Computed values

1. monoclinic Se6Sn5 (C2/m): r²SCAN+rVV10 DOS at EF 0.33 per eV per atom
2. monoclinic Cl5CoHgK (C2/c): r²SCAN+U+rVV10 energy above hull (E_hull) 41 meV per atom, ρ 3.70 g cm⁻³, E_form (SOC) -1.221 eV per atom
3. Ti4PdCu (Cmmm): r²SCAN cell volume per atom 16 A^3/atom
4. orthorhombic BaCaMgPSb (Cmc2_1): r²SCAN+rVV10 shifted to the HSE06 gap n∞ 2.89, ε_inf 8.37, n(589 nm) 3.45, Δn (long-wavelength limit) 0.049, birefringence Δn at 589 nm 0.483, direct absorption onset at α = 1 μm⁻¹ 1.50 eV
5. hexagonal Al3La10Ru (P6_3/mmc): r²SCAN magnetic moment 0.1 μB/atom
6. orthorhombic CoPt3Y4 (Pmm2): r²SCAN magnetisation μ0M 0.082 T, electron spin polarisation at εF -4 %
7. hexagonal GaRhV (P6_3/mmc): r²SCAN average Bader volume per V atom 10.6 Å^3, average Bader volume per Rh atom 18.1 Å^3, average Bader volume per Ga atom 12.7 Å^3
8. orthorhombic Fe14GeMn (Cmmm): r²SCAN plasma frequency ωp 4.01 eV, rms Fermi velocity ⟨v_F²⟩^(1/2) 3.36 ×10⁵ m/s, λ × ρ0 12.7 ×10⁻¹⁶ Ω m², smallest intraband plasma frequency 3.80 eV, maximum Drude plasma frequency 4.38 eV, ρλ along the most favorable axis 9.86 ×10⁻¹⁶ Ω m²
9. monoclinic I6PuSn2 (C2/m): r²SCAN+rVV10 magnetisation μ0M 0.19 T, electron spin polarisation at εF 62 %
10. tetragonal Ga10Os3Tm2 (P4/mbm): r²SCAN ratio of absorption cross-section to particle volume for a small sphere suspended in water at wavelengths of 400 to 700 nm 8.5 μm²/μm³, ratio of absorption cross-section to particle volume for a small sphere suspended in water at wavelengths of 700 to 1350 nm 4.0 μm²/μm³
11. trirutile F6Fe2Li (P4_2/mnm): r²SCAN+U formation energy -2.7 eV per atom
12. NiMnFeS3 (P21/m): r²SCAN+rVV10 elastic modulus c44 32.6 GPa, elastic modulus c55 26.6 GPa, elastic modulus c66 20.8 GPa, elastic modulus c15 7.7 GPa, elastic modulus c25 7.5 GPa, elastic modulus c35 26.8 GPa
13. Ca12Co7FeO24 (P2): r²SCAN+U first-neighbor distance r(Co–O) 1.90 Å, first-neighbor distance r(Fe–O) 2.05 Å, first-neighbor distance r(Ca–O) 2.32 Å
14. trigonal In2Ni2Zn (P-3m1): r²SCAN principal EFG component Vzz at the Ni site 0.14 ×10²¹ V/m², electric field gradient asymmetry η at the nickel nucleus 0.00, Ni quadrupolar coupling constant CQ (absolute value) 0.536 MHz, highest ν_NQR(Ni) 0.268 MHz, principal EFG component Vzz at the Zn site 7.40 ×10²¹ V/m², electric field gradient asymmetry η at the zinc nucleus 0.00
15. rhombohedral BiCsRb (R3m): r²SCAN+rVV10 n-type DOS effective mass 0.35 m_e, effective density of states for electrons at T = 300 K 5.1e+18 per cm³, energy difference between the first and second conduction bands 1.54 eV, hole effective mass mp* 2.7 m_e, hole density-of-states effective mass 9.5 m_e, effective density of states in the valence band at 300 K 7.3e+20 per cm³
16. Fr2TaF7 (C2/c): r²SCAN number of 5d electrons per tantalum atom in filled states 2.0, mean energy of the filled tantalum 5d states measured from the valence band edge -3.48 eV, number of 2p electrons per fluorine atom in filled states 5.6, mean energy of the filled fluorine 2p states measured from the valence band edge -1.77 eV
17. triclinic C13H18O2 (P-1): r²SCAN+rVV10 average Bader volume per C atom 8.2 Å^3, average Bader volume per H atom 6.6 Å^3, average Bader volume per O atom 15.7 Å^3
18. monoclinic AlCa2Ir2Sn3 (Cm): r²SCAN real part of the dielectric function at 633 nm 0.81, imaginary relative permittivity (2nk) at 633 nm 14
19. monoclinic GeNa2NpTe4 (P2/m): r²SCAN+rVV10 average electron effective mass 8.60 m_e
20. tetragonal Au7Ba2Sn (P-4m2): r²SCAN imaginary part of the interband dielectric function at 0.5 eV 71, imaginary part of the interband dielectric function at 0.75 eV 45, imaginary part of the interband dielectric function at 1 eV 36, imaginary part of the interband dielectric function at 1.25 eV 24, imaginary part of the interband dielectric function at 1.5 eV 18, imaginary part of the interband dielectric function at 2 eV 13
21. tetragonal GeO6Pb2Ti (P4mm): r²SCAN energy separation between the two highest valence bands 0.00 eV
22. tetragonal Al2NiRu (P4/mmm): r²SCAN unscreened Drude plasma energy 5.02 eV, minimum Drude plasma frequency over polarization directions 4.56 eV, position of the lowest plasmon resonance 20.78 eV, plasmonic quality factor −ε1/ε2 at 633 nm 0.26, absorptance averaged over the solar spectrum in the opaque limit 44 %, light transmittance τv of a 10 nm layer 39 %
23. orthorhombic Ga3In2P3S3 (Pmm2): r²SCAN hole eff. mass (a direction) 0.48 m_e, hole mass parallel to the c-axis 4.0 m_e
24. orthorhombic GaV3 (Cmcm): r²SCAN plasma frequency ωp 2.04 eV, rms Fermi velocity ⟨v_F²⟩^(1/2) 2.14 ×10⁵ m/s, λ × ρ0 26.5 ×10⁻¹⁶ Ω m², smallest intraband plasma frequency 1.96 eV, maximum Drude plasma frequency 2.17 eV, ρλ along the most favorable axis 23.5 ×10⁻¹⁶ Ω m²